First-principles data

forsterite (Mg2SiO4) (space group Pnma) (at 6 GPa) was studied in DFT-PBEsol, where its longest distance from Mg to its first shell of neighbours equals 2.169 Å and its change in volume equals -4.255 %.
Within DFT-PBE, MgZn2O3 (space group Cmc21) (-1.6% uniaxial strain along [010]) is found to have a longest distance from Mg to its first shell of neighbours of 1.994 Å and a mean transverse strain of 0.548 %.